First-principles data

- hydroxylated wurtzite ZnO(10-10), with 3.0 terminal OH, 3.0 bridging OH and 3.0 H2O per nm², reaction O-H* + TiCl4 → O-TiCl3* + HCl (first ligand exchange), 1.34 nm² cell: RPBE//r2SCAN+rVV10 (remark: r2SCAN+rVV10 missed its lab check on barriers; a lower path may exist; other bonds change too) barrier height referenced to the adsorbed state 0.71 eV, apparent barrier referenced to separated reactants 0.86 eV, reverse activation energy from the adsorbed products 0.55 eV, overall kinetic barrier for reaction and desorption (largest cumulative climb between any state and a later one) 0.86 eV
- Ir in Fm-3m, No. 225, Pb on Ir's site at the coherent twin boundary on (111): r²SCAN (remark: this method missed its lab check) change in fault energy per 1% of sites, estimated for a dilute random solid solution -5.2 mJ/m²
- gas-phase dissociative electron attachment e⁻ + AlMe2(GeH3) → AlMe2 + GeH3⁻: r2SCAN-D4//ωB97X-D3(BJ) (remark: not checked against measurements) 0 K thermochemical threshold energy 1.25 eV
- nitrogen substituting for oxygen in amorphous indium zinc oxide with In:Zn = 1:2, at an O site with original bond lengths of 1.92, 1.99 and 2.08 Å (Zn–O) and 2.10 Å (In–O): HISS (remark: a learned potential made the glass; not checked against measurements, and a related check on crystals missed; one site in one model) O vacancy filling energy relative to ½N2 (q = 0 empty, q = -1 filled, E_F at the CBM, negative if exothermic) 0.57 eV, O vacancy filling energy relative to ½N2 (q = +2 empty, q = -1 filled, E_F at the CBM, negative if exothermic) 0.12 eV
- CoAl in Pm-3m, No. 221: RPBE lattice parameter along the a axis 2.873 Å; vs observed: a = 2.86 Å (CsCl type)
- InGaZnO4 in P2/m, No. 10, antisite In on the Zn sublattice (In(Zn)), +1 charge state, Ga and Zn arranged in ordered rows: r²SCAN (remark: such values missed their lab check) initial-state E_B(defective) − E_B(pristine) for O 1s, averaged over 4 atoms 2.1 Å from the defect center 0.66 eV, O 1s initial-state CLS (binding-energy scale, perfect-crystal reference) of one atom at a distance of 2.2 Å from the defect centre 0.92 eV
- reaction CH3NH* → CH2NH* + H* on CsCl-type RuSi(110): non-spin-polarized r2SCAN+rVV10//rev-vdW-DF2 in VASP (remark: the same calculation in rev-vdW-DF2 missed its lab check; these minima needn't be the lowest) ΔE‡_fwd relative to the local minimum adjoining the TS on the reactant side 0.873 eV, barrier of the reverse reaction from the nearest minimum on the product side of the transition state 0.249 eV
- Ga3≡N• dangling bond near the SiO2/polar Al0.25Ga0.75N interfaces, 0.9 Å into the Al0.25Ga0.75N from interface 2, the N face, (000-1), of Al0.25Ga0.75N against SiO2, total charge 0, reaction: N• + H2 → N-H + H: RPBE (remark: one path at one site in one model; a route with other bond changes is lower; a higher saddle may be missing; not checked against measurements) forward activation energy 1.34 eV, activation energy for the reverse reaction, E_a,r 1.50 eV
- diffusion of the interstitial H along the coincidence interface of Al3Sc(111) with O-terminated α-quartz SiO2(0001), 3:4 lattice match, 30° rotation, strains of 1.7% and 1.7% in SiO2: r²SCAN (remark: this method missed its lab check; an idealized interface; a lower structure may exist) E_segr vs the same defect in bulk Al3Sc (<0 = bound) -1.41 eV
- oxidation of the Si-Si linkage in SiH(SiH3)2-SiH3 (a molecular model of silicon) in aqueous media with H2O2 as the oxidant, extra explicit H2O: 3, etchant: 1 mol/L, reaction type: multistep oxidation: ωB97M-V/C-PCM//B3LYP-D4 (remark: this method missed its lab check; in ωB97M-V/SMD it lies below a neighboring minimum, so is no barrier from that side) Gibbs free energy of the first transition state (Si-O bond formation and 2 H transfers) relative to the separated reactants at 25 °C 110.1 kJ/mol
- NbH2Cp adsorbed on Si-terminated NbSi2(10-12): optB88-vdW//rev-vdW-DF2 (remark: the same calculation in rev-vdW-DF2 missed its lab check; the surface itself rearranges) ΔE_f (vs. Nb(s), CH4(g), H2(g)) 2.69 eV
- the reaction CH2NH* → CH2* + NH* on Mo(111): harmonic transition-state theory on optB88-vdW//rev-vdW-DF2 (remark: the same calculation in rev-vdW-DF2 missed its lab check on barriers) log₁₀ of the forward rate constant k_f (s⁻¹) at 200 °C 4.3, log₁₀ of the forward rate constant k_f (s⁻¹) at 300 °C 5.9, log₁₀ of the forward rate constant k_f (s⁻¹) at 400 °C 7.0, log10 of the reverse rate coefficient in s⁻¹ per surface site at 300 °C, for unit coverages of the reacting species 0.7, log₁₀ of the surface reaction probability per collision from the gas phase at 300 °C 0.0